Formula & Case & Functional & Remark & VBM depth below vacuum [eV] \\
\hline
stannous chloride (SnCl$_{2}$) & 2D form & DFT (r2SCAN) & - & 6.89 \\
As2Se3 & sheet, +1.6% biaxial strain in its plane & DFT (r2SCAN) & doubtful: it relaxed to a cell whose proportions differ from the given one's by over 8% & 5.83 \\